Calculated properties

the gas-phase dissociation Ta(OEt) → Ta + OEt; ωB97M-V//ωB97X-D3(BJ) (remark: not checked against measurements; includes a large, rough spin-orbit shift; an atom's spin-orbit lowering may be too small; a structure keeps a stray imaginary mode); BDE(0 K): 4.21 eV
gas-phase dissociation PbMe → Pb + CH3; PBE0-D3(BJ)//ωB97X-D3(BJ) (remark: not checked against measurements; an atom's spin-orbit lowering may be too small); BDE(0 K): 1.59 eV
dissociation of gaseous S₂F₁₀ into two SF₅ fragments, parent molecule: disulfur decafluoride; B2GP-PLYP-D3(BJ)//ωB97X-D3(BJ) (remark: not checked against measurements); BDE(0 K): 1.51 eV
removal of SiCl₃ from gaseous Co(SiCl₃)(CO)₃ to leave Co(CO)₃; ωB97M-V//ωB97X-D3(BJ) (remark: not checked against measurements; the double hybrid and the other functionals disagree); BDE(0 K): 2.22 eV
removal of AsH₃ from gaseous YCl₃(AsH₃) to leave YCl₃; PBE0-D3(BJ)//ωB97X-D3(BJ) (remark: not checked against measurements); BDE(0 K): 0.76 eV
the gas-phase dissociation Hf(OMe)4(PH3) → Hf(OMe)3(PH3) + OCH3; ωB97M-V//ωB97X-D3(BJ) (remark: not checked against measurements); BDE(0 K): 5.05 eV
the gas-phase dissociation As(NMe2)2 → As(NMe2) + NMe2; PBE0-D3(BJ)//ωB97X-D3(BJ) (remark: not checked against measurements; a ground state's spin is unsure); BDE(0 K): 2.26 eV
P + Cl dissociation channel of the isolated PCl molecule; r2SCAN-D4//ωB97X-D3(BJ) (remark: not checked against measurements); BDE(0 K): 3.51 eV
gas-phase dissociation SnMe2I → SnMe2 + I; r2SCAN-D4//ωB97X-D3(BJ) (remark: not checked against measurements); BDE(0 K): 2.02 eV
the gas-phase dissociation XeF → Xe + F; ωB97M-V//ωB97X-D3(BJ) (remark: not checked against measurements); BDE(0 K): 0.28 eV
the gas-phase dissociation RuCl(CO)3 → RuCl(CO)2 + CO; r2SCAN-D4//ωB97X-D3(BJ) (remark: not checked against measurements); BDE(0 K): 1.28 eV
gas-phase dissociation ZnCl(NEtMe) → ZnCl + NEtMe; ωB97M-V//ωB97X-D3(BJ) (remark: not checked against measurements); BDE(0 K): 2.88 eV
removal of NO from gaseous Co(CO)₂(NO)(N₂) to leave Co(CO)₂(N₂); PBE0-D3(BJ)//ωB97X-D3(BJ) (remark: not checked against measurements); BDE(0 K): 1.80 eV
gas-phase dissociation SnCl3(NHtBu) → SnCl2(NHtBu) + Cl; ωB97M-V//ωB97X-D3(BJ) (remark: not checked against measurements); BDE(0 K): 3.61 eV
gas-phase dissociation Hf(NMe2)(OH)2 → Hf(OH)2 + NMe2; r2SCAN-D4//ωB97X-D3(BJ) (remark: not checked against measurements); BDE(0 K): 4.12 eV
removal of AsH₃ from gaseous TiCl₄(AsH₃) to leave TiCl₄; ωB97M-V//ωB97X-D3(BJ) (remark: not checked against measurements); BDE(0 K): 0.01 eV